DFT results

DFT (PBE) predicts that tetragonal Pb2 S1 Te1 in P4/mmm has a Debye temperature (elastic) of 192.0 K.
PET-OMat-S (machine-learned potential) predicts that monoclinic Ba1 Pb1 S2 in P21/c has a Debye temperature (elastic) of 175.4 K.
MACE-MPA-0 (machine-learned potential) gives orthorhombic Hf3 O8 Zr1 in C222 a Debye temperature (elastic) of 334.8 K.
SevenNet-l3i5 (machine-learned potential) predicts that monoclinic Cd2 Hg3 Mg1 O6 in Cm has a Debye temperature (elastic) of 179.1 K.
SevenNet-0 (machine-learned potential) gives trigonal Al3 Ga1 In2 P6 in P31m a Debye temperature (elastic) of 358.8 K.
DFT (PBE) gives monoclinic Bi3 Li1 Na2 S6 in C2/m a Debye temperature (elastic) of 244.8 K.
DFT (PBE) gives monoclinic Bi2 Ni1 in C2/m a Debye temperature (elastic) of 154.2 K.
MACE-MPA-0 (machine-learned potential) gives rhombohedral Al1 Bi1 O6 Sc2 in R3 a Debye temperature (elastic) of 502.0 K.
MACE-MPA-0 (machine-learned potential) gives monoclinic Al2 Ga2 Hf1 Sc3 in C2/m a Debye temperature (elastic) of 383.1 K.
MACE-MPA-0 (machine-learned potential) gives orthorhombic Ba1 O6 Sr1 Ti1 Zr1 in Pmm2 a Debye temperature (elastic) of 498.9 K.
MACE-MPA-0 (machine-learned potential) gives rhombohedral Bi1 Li4 Nb1 O12 Ta1 V1 in R3 a Debye temperature (elastic) of 410.6 K.
DFT (PBE) gives rhombohedral scandium aluminate in R3c a Debye temperature (elastic) of 767.6 K.
SevenNet-l3i5 (machine-learned potential) gives trigonal Al3 Li4 Sn1 Sr4 in P3m1 a Debye temperature (elastic) of 232.2 K.
DFT (PBEsol) gives cubic Cd1 Mg3 O4 in Pm-3m a Debye temperature (elastic) of 668.7 K.
GFN1-xTB (tight binding) gives zinc blende SiGe a Debye temperature (elastic) of 382.9 K.
GFN1-xTB (tight binding) predicts that rhombohedral Co6 Ni1 Pd1 Si8 in R3 has a Debye temperature (elastic) of 429.4 K.